Task: estimate the r²SCANh result for B2 TiNi (Pm-3m).
Answer: ΔH<sub>f</sub> -0.4 eV per atom
In the lab, it shows a formation enthalpy of -67 kJ/mol (B2).

Q: What does r²SCAN give for the 193Ir Mössbauer spectrum of tetragonal LaCoIrSn<sub>2</sub> (P4/nmm, #129)?
A: The ΔE<sub>Q</sub>(Ir) is 0.58 mm/s, the zz component of the Ir electric-field-gradient tensor in its principal axis system is 3.37 ×10²¹ V/m² and the asymmetry parameter η of the Ir EFG tensor is 0.86.

Q: What does r²SCAN+U give for monoclinic RbWO(P<sub>2</sub>O<sub>7</sub>) (P2<sub>1</sub>/c, #14)?
A: The one-dimensional r.m.s. amplitude of vibration of rubidium atoms at 298 K is 0.142 Å, the one-dimensional r.m.s. amplitude of vibration of tungsten atoms at 298 K is 0.080 Å, the one-dimensional r.m.s. amplitude of vibration of phosphorus atoms at 298 K is 0.082 Å and the one-dimensional r.m.s. amplitude of vibration of oxygen atoms at 298 K is 0.117 Å.

Q: What does r²SCAN + spin-orbit coupling give for tetragonal FeRhCu<sub>2</sub> (I-4m2, #119)?
A: The magnetic anisotropy energy density is 0.049 MJ/m³ and the magnetic anisotropy energy (MAE) is 0.015 meV per magnetic atom.